formula, symmetry, theory, specific heat c_v at 298 K [J g⁻¹ K⁻¹]
tetragonal ordered Mg0.25Zn0.75Te, "I-42m, No. 121", r2SCAN+rVV10, 0.261
orthorhombic BaSc2S4, "Cmcm, No. 63", r2SCAN, 0.451
monoclinic Co(NO3)2·2H2O, "P21/c, No. 14", r2SCAN+U+rVV10, 0.947
SrB5O7F3, Cmc21, r2SCAN, 0.707
rhombohedral Ba3SeF3, "R-3, No. 148", r2SCAN+rVV10, 0.305
alpha-Gd2Mo3O12, -, r2SCAN, 0.397
CaMoSiO5, C2/c, r2SCAN+U, 0.581
tetragonal In2AlAs3, "I-4m2, No. 119", r2SCAN+rVV10, 0.289
Ba3AlS4Br, Pnma, r2SCAN+rVV10, 0.321
monoclinic KBiP2S6, "P21, No. 4", r2SCAN, 0.431
monoclinic BaC2O4·2H2O, "P21/c, No. 14", r2SCAN+rVV10, 0.666
monoclinic KLiYF5, "P21/c, No. 14", r2SCAN, 0.745
orthorhombic PrInO3, "Pnma, No. 62", r2SCAN, 0.339
MgO, P63mc, r2SCAN, 0.891
monoclinic NbP2O7, "P21, No. 4", r2SCAN, 0.589
monoclinic Y2Te3, "C2/m, No. 12", r2SCAN+rVV10, 0.216